Simulation summary

1. PdDy2GeO6 (Imma): r2SCAN ΔHf -2.6 eV per atom
2. TiNiBaO4 (Pmc2_1): r2SCAN+U V/N 12 A^3/atom
3. ZnGeF4 (I-4): r2SCAN V/N 15 A^3/atom
4. Co4Fe9 (I4/m), u: 6.2, double counting: fixed, bands: r2scan, kelvin: 600: r2SCAN+DMFT at 600 K with U = 6.2 eV and a fixed double counting, paramagnetic Eg (DMFT, paramagnetic) 0.0 eV, largest dynamically screened local magnetic moment along a single axis in the paramagnetic phase (DMFT) 2.27 μB, maximum DMFT instantaneous local moment √⟨m_z²⟩ 2.59 μB